Simulation summary

W (110), bare, reaction Hf(NMe2)4 → C8H23HfN4* + H* (by C-H scission; Hf(NMe2)4 = tetrakis(dimethylamido)hafnium) at a full inhibitor layer of phenylphosphonic acid (bound by PhPO3H2 → PC6H6O3* + ½ H2; 2.0 per nm²), simulation cell cross-section 1.48 nm² by r2SCAN+rVV10 (remark: not checked against measurements; other bonds change too) → reaction energy (from the separated reactants to the adsorbed products) -1.85 eV
a-SiO2 slab with 4.1 surface OH per nm², tetrakis(dimethylamido)molybdenum adsorbed on a full inhibitor layer of bis(dimethylamino)dimethylsilane (bound by SiMe2(NMe2)2 + H* → SiC4H12N* + C2H7N; 2.1 per nm²), less one molecule per cell,, simulation cell cross-section 1.45 nm² by optB88-vdW//r2SCAN+rVV10 (remark: not checked against measurements; one patch of a glass that a learned potential made; the reference layer relaxed to a lower form; the slab has a lower form) → molecular adsorption energy (negative if bound) -1.01 eV
clean (100)-oriented TiN surface, bis(ethylcyclopentadienyl)ruthenium adsorbed on a full inhibitor layer of 2,2,6,6-tetramethyl-3,5-heptanedione (enol) (bound by Hthd → C11H19O2* + ½ H2; 1.7 per nm²), less one molecule per cell,, simulation cell cross-section 1.78 nm² by transition-state theory on rev-vdW-DF2//r2SCAN+rVV10 (remark: not checked against measurements; with estimated vibrations) → Arrhenius activation energy of molecular desorption (250 °C) 1.06 eV, log10 of the rate constant of molecular desorption in s⁻¹ (150 °C) 5.6, log10 of the rate constant of molecular desorption in s⁻¹ (250 °C) 8.1, log10 of the rate constant of molecular desorption in s⁻¹ (350 °C) 9.7
Mo(110) with a (2×1) overlayer of 0.5 ML O in threefold hollow sites, reaction MoO2Cl2 → MoO2Cl* + Cl* at a full inhibitor layer of butanethiol (bound by BuSH → C4H9S* + ½ H2; 5.0 per nm²), less one molecule per cell,, at a gas pressure of 10 Pa, in a 1.82 nm² simulation cell by transition-state theory on rev-vdW-DF2//r2SCAN+rVV10 (remark: not checked against measurements; from a constrained structure, not a true saddle; the product can fall back, so it assumes a further step that takes 1 s; the reference layer relaxed to a lower form; the top may be a constrained point on the way into the layer; with estimated vibrations) → log10 of the net rate per site in s⁻¹, ignoring competing reactions (250 °C) -15.6, log10 of the net rate per site in s⁻¹, ignoring competing reactions (400 °C) -15.4, log10 of the net rate per site in s⁻¹, ignoring competing reactions (550 °C) -15.3